We ran HSE06+D3 on C2H8ClNOGe (P-1, triclinic) (at 1.5 GPa) and found that its d_max from H to its first coordination shell is 1.509 angstrom and its volume strain ε_V is -12.94 %.